Calculated properties

* single Rh adatom on a free-standing h-BN monolayer containing a single N vacancy: HSE06+rVV10 on r2SCAN+rVV10 geometries (remark: not checked against measurements; leaving the opening costs more) E$_b$(top→bottom) through the sheet, referenced to the landing site 4.31 eV, energy barrier for penetration through the sheet from below, measured from the landing site 4.31 eV
* one Ni atom on free-standing monolayer 1H-MoS2 with three empty S columns about one ring: RPBE on r2SCAN+rVV10 geometries (remark: not checked against measurements; assumes that the spin changes freely; leaving the opening costs more) penetration barrier through the sheet from the landing site 0.96 eV
* one Sb atom on suspended single-layer 1H-TaS$_2$ with two vertically aligned S vacancies, one per face: RPBE on rev-vdW-DF2 geometries (remark: not checked against measurements) penetration barrier through the sheet from the landing site 1.38 eV
* isolated Mo atom on substrate-free 1H-WSe$_2$ single layer with two side-by-side through-thickness Se divacancies: r2SCAN+rVV10 (remark: not checked against measurements; leaving the opening costs more) penetration barrier through the sheet from the landing site 1.22 eV